DFT results

According to r²SCAN, YHfNO2 (space group Pmma) has a mean atomic volume of 13 Å³ per atom.
According to WC, orthorhombic ZnSnN2 (space group Pna2_1) (remark: doubtful: it includes the strain energy of another functional's geometry) has a ΔE_f of -0.1 eV atom⁻¹.
According to PET-OMat-S (machine-learned potential), CaF2-type CoSi2 (at 3 GPa) (remark: without LO-TO splitting) has a top zone-centre optical mode of 351 cm⁻¹.
According to r²SCAN, VSi3 (space group Pm-3n) has a net spin moment of 0.3 μB/atom.
At the r²SCAN level, RuCoSi2 (space group P4/mmm) (at 6 GPa) shows a mean density of states in a window of roughly ±0.2 eV centred on E_F of 0.411 states/eV per atom.
At the PBEsol level, Mo2Ru3Ag3 (space group Amm2) (+5.4% shear strain between [001] and [010]) shows a mean density of states in a window of roughly ±0.2 eV centred on E_F of 0.677 states/eV per atom, a strain energy of 11.01 meV atom⁻¹ and a shearing stress of 4.309 GPa.
At the r²SCAN level, CuNiSe2 (space group P3m1) (+2% biaxial strain in the (0001) plane) shows a mean atomic volume of 19 Å³ per atom.
According to PBE, Zr3Mo3Bi2 (space group R32) (-2% biaxial strain in the (0001) plane) has a calculated electronic band gap of 0.0 eV.
At the PBEsol level, an atomically thin sheet of Bi3SbSe6 (+1% uniaxial strain in its plane, at right angles to a shortest lattice vector) shows a calculated electronic band gap of 0.6 eV.
According to PBE, Zr2CrFe3 (space group Amm2) has a lattice constant a of 8.193 angstrom, a b-axis lattice constant of 4.918 angstrom and a cell length c of 8.633 angstrom.
According to r²SCAN, SnGeSeTe (space group R3m) (remark: doubtful) has a hole effective mass (harmonic mean over directions) of 0.141 m_e.
According to rVV10, AgNO2 (space group Imm2) (+2.4% uniaxial strain along [100], other dimensions held) (remark: without LO-TO splitting) has a top zone-centre optical mode of 1232 cm⁻¹.
At the SevenNet-l3i5 (machine-learned potential) level, VNbO4 (space group P-4m2) (at 6 GPa) shows a mean atomic volume of 10 Å³ per atom.
At the PBE level, YAlN2 (space group P3m1) shows a hole effective mass (harmonic mean over directions) of 1.611 m_e.
At the PBEsol level, Chevrel-phase LiMo6Se8 (space group R-3) shows a lattice constant a of 9.508 angstrom, a cell length c of 11.31 angstrom, a D_calc of 6.833 g cm⁻³, an average nearest-neighbor distance of 2.523 angstrom, a minimum first-shell distance around Se of 2.512 angstrom and a largest Se–ligand distance in the first coordination shell of 2.635 angstrom.
According to PET-OMat-S+D3(BJ) (machine-learned potential), ScTaCl8 (space group P2) (-1% biaxial strain in the (001) plane) has a mean atomic volume of 26 Å³ per atom.
According to PBEsol, Sn2Ge5Si (space group P3m1) has a mean atomic volume of 25 Å³ per atom.
At the rVV10 level, BN (space group P-6m2) shows a K_0 of 136 GPa. In the lab, BN (cubic, F-43m) shows a bulk modulus of 400 GPa.
At the MS2 level, NbWS4 (space group P-6m2) (+3.38% shear strain between [1-100] and [11-20]) shows a calculated electronic band gap of 0.0 eV.
According to SevenNet-0 (machine-learned potential), Y3Ir2Ga2Sb2 (space group C2/m) has a K_0 of 82 GPa.
According to PBE+U, BaCoGaF7 (space group C2) has a net spin moment of 0.0 μB/atom.
According to MACE-MPA-0 (machine-learned potential), Sc2In2GaN5 (space group R3m) (-1% biaxial strain in the (0001) plane) has a mean atomic volume of 12 Å³ per atom.
According to PET-OMat-S (machine-learned potential), Zr3HfO8 (space group P-4m2) (+2% biaxial strain in the (001) plane) has a mean atomic volume of 12 Å³ per atom.
According to PBE, Cs3CoF6 (space group Fm-3m) (remark: not the ground state) has a net spin moment of 0.4 μB/atom.